Within HSE06 hybrid DFT, NiOZr3 (Cmcm) (biaxially strained by +2% in the (001) plane) is found to have a theoretical energy gap of 0.00 eV.